Within harmonic transition-state theory on r²SCAN+rVV10//rev-vdW-DF2, the reaction W(C6H6)2* → W(C6H6)* + C6H6* on W(110) (remark: the same calculation in rev-vdW-DF2 missed its lab check on barriers; the path may rise further; only an estimate, as no saddle converged) is found to have a log10 of the forward rate coefficient in s⁻¹ at 200 °C of 3.0, a log10 of the forward rate coefficient in s⁻¹ at 300 °C of 4.5, a log10 of the forward rate coefficient in s⁻¹ at 400 °C of 5.5 and a log10 of the reactive sticking coefficient at 300 °C of 0.0.
polar orthorhombic (Pca21) Hf0.5Zr0.5O2 with Mg on 6.25% of the cation sites and compensating vacancies on 3.12% of the O sites (clamped to the polar phase's (001) plane at +2% biaxial strain, in its own lowest orientation, one quasi-random Hf15Zr15Mg2O62 cell) was studied in HSE06 on r²SCAN+rVV10 geometries (remark: not checked against measurements), where its highest occupied electronic level measured from that of the polar Pca2_1 film, with energies lined up at the anions equals -0.02 eV and its CBM relative to the polar Pca21 film's CBM, anion-aligned equals 0.00 eV.
Within optB88-vdW//rev-vdW-DF2, the reaction IrO(EtCp)* → IrO* + (EtCp)* on Ir(100) (remark: this method puts whole depositions too far uphill; an adsorbate's ring lies on the surface, and has nearly left its metal) is found to have a reaction energy relative to isolated adsorbed species, without coadsorbate interactions of -1.33 eV.
Within r²SCAN+rVV10, the band of the symmetric C-H stretch of CH3 bonded to N (mixed with the C-H stretch of CH3 bonded to N; the lower in wavenumber of 2 such; 4 modes per cell) at the reacting site after the step N-H* + Hf(NMe2)4 → N-Hf(NMe2)3* + HNMe2 on amorphous Si3N4 with 4.3 NH2 and 4.3 NH per nm² (1.2 nm² cell) (remark: such values missed their lab check in r2SCAN+rVV10; one small patch, and a learned potential made the glass; the product may have lower forms) is found to have a mean harmonic wavenumber weighted by IR intensity of 2915 cm^-1, a band position with Morse anharmonic correction of 2786 cm^-1 and a ν̃_harm with H replaced by ²H of 2096 cm^-1.
the gas-phase reaction Ir(Me-amd)(CO)₂ + O → Ir(CH₃NC(CH₃)NCH₂)(CO)₂ + OH (Me-amd: N,N'-dimethylacetamidinate) was studied in ωB97M-V//ωB97X-D3(BJ) (remark: this method missed its lab check on transition metals' reaction enthalpies), where its ΔH of reaction at 298 K equals -64.6 kJ/mol, its free enthalpy of reaction Δ_rG at 100 °C and 1 bar equals -68.3 kJ/mol, its free enthalpy of reaction Δ_rG at 200 °C and 1 bar equals -70.3 kJ/mol, its free enthalpy of reaction Δ_rG at 300 °C and 1 bar equals -72.4 kJ/mol and its free enthalpy of reaction Δ_rG at 400 °C and 1 bar equals -74.8 kJ/mol.
An ordered monolayer of the amine C8H19N (R-NH2 → RNH2*, R = octyl) on unmodified nickel (111) (grafting density 3.85 molecules/nm², 1 per simulation cell) was studied in BEEF-vdW on rev-vdW-DF2 geometries (remark: this kind of calculation missed its lab check; such changes were mostly too negative), where its coating-induced work function change equals -2.63 eV.
A free-standing 2.33 nm diameter [100] nanowire of NiAl (Pm-3m) (104 atoms per repeat, as Al52Ni52, 300 K, current along the wire) was studied in PBEsol on rescaled r²SCAN geometries (remark: not checked against measurements), where its ballistic Landauer conductance equals 42.2 G₀, its specific ballistic conductance G_b/A equals 0.767 ×10¹⁵ S/m², its conductance per unit cross section relative to bulk in the ballistic limit equals 0.771 and its bulk-normalized conductivity (CRTA, same τ as bulk) equals 0.448.
Within r²SCAN on r²SCAN+rVV10 geometries, a free-standing HfO₂ slab (parent phase: monoclinic P21/c, orientation: (111), cation layers: 6) (no adsorbates, 1 La substituting for Hf and 1 H_i per 49 Å² supercell, dopants in the outermost cation plane) (remark: not checked against measurements) is found to have a solution energy with chemical potentials set by H₂O, hexagonal La₂O₃ and monoclinic HfO₂ of -1.907 eV per La and a doping-induced shift of the dopant-side vacuum level relative to the far-side vacuum level of -0.99 eV.